Computed values

formula  case  method  Hirshfeld charge q(Ta) [e]  Hirshfeld charge on the trimethylsilylmethyl ligand [e]  minimum Hirshfeld charge on a single Cl atom [e]  maximum Hirshfeld partial charge among the Cl atoms [e]  Ta Hirshfeld spin population  Hirshfeld spin population on the trimethylsilylmethyl ligand
gaseous Ta(CH2SiMe3)Cl4⁻  doublet, anion of: tetrachloro(trimethylsilylmethyl)tantalum  ωB97X-D3(BJ)  0.45  -0.34  -0.31  -0.22  0.78  0.05